Crystal, Space group, System, Method, Specific surface energy [J/m²]
C₂SV₄Zn(11-20), "P-6m2, No. 187", 7.5 Å thick, PBEsol, 2.59
NbRhRuSc(1 1 0), "F-43m, No. 216", 8.9 Å thick, SevenNet-0 (machine-learned potential), 1.28